HSE06 hybrid DFT gives Cr_{Ga} in cubic GaAs (charge -1, spin 2, about Cs symmetry, nucleus: As with 3 Ga at 2.41 to 2.44 Å and 1 Cr at 2.49 Å, 2.49 Å from the atom with the most spin, mean of 2 alike) (remark: the isotropic part lacks core polarization; in a test radical the isotropic part was over 25% off the all-electron value) an A_iso(⁷⁵As) of -26.2 MHz and an axial component T of the As-75 hyperfine tensor (A∥ = a_iso + 2T) of -3.99 MHz.